orthorhombic CuK2Mn3P3 [Ama2] was studied in r²SCAN, where its largest atomic moment equals 3.79 μB, its magnetisation equals 0.00 T and its lead of parallel spins over the best other order equals -439 meV per magnetic atom.
ZnCrF5 [C2/c] was studied in r²SCAN+U (remark: the magnetic order is undecided), where its largest atomic moment equals 2.40 μB, its magnetisation equals 0.41 T and its lead of parallel spins over the best other order equals 0.0 meV per magnetic atom.
orthorhombic ClFMn [Pmmn] was studied in r²SCAN+rVV10, where its largest atomic moment equals 4.14 μB, its magnetisation equals 0.00 T and its lead of parallel spins over the best other order equals -35.2 meV per magnetic atom.
cubic GeMn3Pt [P2_13] was studied in r²SCAN, where its largest atomic moment equals 3.93 μB, its magnetisation equals 1.83 T, its size of the spin polarisation at Fermi level equals 61 % and its lead of parallel spins over the best other order equals 24 meV per magnetic atom.
Within r²SCAN+U+rVV10, monoclinic Fe2Mn3O6 [C2/m] is found to have a largest atomic moment of 4.10 μB, a magnetisation of 0.00 T and a lead of parallel spins over the best other order of -168 meV per magnetic atom.
orthorhombic RhY3 [Pnma] was studied in r²SCAN, where its largest atomic moment equals 0.05 μB, its magnetisation equals 0.06 T, its size of the spin polarisation at Fermi level equals 5 % and its lead of parallel spins over the best other order equals 8 meV per magnetic atom.
trigonal Cl6ReV [P312] was studied in HSE, where its largest atomic moment equals 2.44 μB, its magnetisation equals 0.00 T and its lead of parallel spins over the best other order equals -22 meV per magnetic atom.
monoclinic Cr2O6Ta [C2/m] was studied in r²SCAN+U+rVV10, where its largest atomic moment equals 2.17 μB, its magnetisation equals 0.00 T and its lead of parallel spins over the best other order equals -2 meV per magnetic atom.
Within r²SCAN, tetragonal Cu3O4Rb [P4/mmm] is found to have a largest atomic moment of 0.53 μB, a magnetisation of 0.00 T and a lead of parallel spins over the best other order of -98 meV per magnetic atom.
Within r²SCAN, hexagonal CoFe3LuSc [P6_3mc] is found to have a largest atomic moment of 2.64 μB, a magnetisation of 0.90 T, a size of the spin polarisation at Fermi level of 7 % and a lead of parallel spins over the best other order of 122 meV per magnetic atom.
Within r²SCAN+U, KTiF3 [R-3m] is found to have a largest atomic moment of 1.39 μB, a magnetisation of 0.00 T and a lead of parallel spins over the best other order of -21 meV per magnetic atom.
trigonal CoS2V [P3m1] was studied in r²SCAN, where its largest atomic moment equals 2.14 μB and its magnetisation equals 0.00 T.
monoclinic CdFe2S4 [Pc] was studied in r²SCAN, where its largest atomic moment equals 3.41 μB and its magnetisation equals 0.00 T.
Mn2TeO6 [P-31c] was studied in r²SCAN, where its largest atomic moment equals 4.21 μB, its magnetisation equals 0.00 T and its lead of parallel spins over the best other order equals -8 meV per magnetic atom.
monoclinic C2FeN2 [C2/m] was studied in r²SCAN, where its largest atomic moment equals 3.24 μB and its magnetisation equals 0.00 T.
Within r²SCAN, cubic AlFe3Ir4 [Im-3m] is found to have a largest atomic moment of 3.35 μB, a magnetisation of 0.00 T, a size of the spin polarisation at Fermi level of 0.0 % and a lead of parallel spins over the best other order of -145 meV per magnetic atom.
Within r²SCAN, cubic Ir4ScYb [F-43m] is found to have a largest atomic moment of 0.18 μB, a magnetisation of 0.04 T, a size of the spin polarisation at Fermi level of 34 % and a lead of parallel spins over the best other order of 1 meV per magnetic atom.
Within r²SCAN, monoclinic Ca6La3Os [P2_1/m] is found to have a largest atomic moment of 0.10 μB, a magnetisation of 0.02 T, a size of the spin polarisation at Fermi level of 1 % and a lead of parallel spins over the best other order of 34 meV per magnetic atom.
LaYbAs [P4/nmm] was studied in r²SCAN+rVV10, where its largest atomic moment equals 0.30 μB, its magnetisation equals 0.19 T, its size of the spin polarisation at Fermi level equals 53 % and its lead of parallel spins over the best other order equals 6 meV per magnetic atom.
Within r²SCAN+U, BaMoO3 [P4/mmm] is found to have a largest atomic moment of 1.04 μB, a magnetisation of 0.00 T and a lead of parallel spins over the best other order of -134 meV per magnetic atom.
tetragonal CoF4Rb [P4/mmm] was studied in r²SCAN, where its largest atomic moment equals 3.01 μB, its magnetisation equals 0.00 T and its lead of parallel spins over the best other order equals -175 meV per magnetic atom.
Within GGA-PBE, monoclinic Cl3CrRb [C2/c] is found to have a largest atomic moment of 3.29 μB, a magnetisation of 0.00 T and a lead of parallel spins over the best other order of -56 meV per magnetic atom.
cubic Ge4Li5Mn7 [P-43m] was studied in GGA-PBE, where its largest atomic moment equals 2.96 μB, its magnetisation equals 0.11 T and its size of the spin polarisation at Fermi level equals 100 %.
trigonal Ba3Fe4O12W [P312] was studied in r²SCAN+U, where its largest atomic moment equals 3.70 μB, its magnetisation equals 0.00 T and its lead of parallel spins over the best other order equals -276.4 meV per magnetic atom.